Computed values

At the r²SCAN level, IrO₃ [R-3c] shows a tensile strain at the peak stress of 64 % and an ideal tensile strength along c of 77.2 GPa.

At the r²SCAN level, AgAl₄ [R-3m] shows a tensile strain at the peak stress of 20 % and an ideal tensile strength along c of 11.3 GPa.

According to r²SCAN, ZrAs [Fm-3m] has a tensile strain at the peak stress of 16 % and an ideal tensile strength along a cube axis of 17.9 GPa.

At the r²SCAN level, Rb2CrF6 [I4/mmm] shows a tensile strain at the peak stress of 24 % and an ideal tensile strength along a cube axis of 2.74 GPa.